Computed values

CSn5 [P2/m] | r²SCAN | total magnetic moment per atom: 0.0 μ_B/atom
Fe2GeNb4 [Cmmm] | r²SCAN | volume: 15 Å³/atom
B3Nb5 [Pnma] | r²SCAN | total magnetic moment per atom: 0.0 μ_B/atom
Zn2Ga2Al2As4SeS [P3m1], (11-22) surface | r²SCAN | specific surface energy: 0.9 J/m²
CrNiSi2 [R3] | r²SCAN | heat of formation: -0.3 eV atom⁻¹
arsenic triselenide (As2Se3) [C2/m] | r²SCAN+D4 | heat of formation: -0.1 eV atom⁻¹; vs experiment: As2Se3 (rhomb): formation enthalpy -102.5 kJ/mol (298 K)
GeMn2Se5 [R-3m] | r²SCAN+rVV10 (remark: the magnetic order is undecided) | maximum magnetic moment on an individual atom: 3.77 Bohr magnetons | saturation magnetization: 0.43 T | Fermi-level spin polarization magnitude: 66 % | energy advantage of parallel spin alignment over the best alternative arrangement: 1 meV per magnetic atom
BCoMn2 [C2/m] | r²SCAN | bulk modulus B0: 135 GPa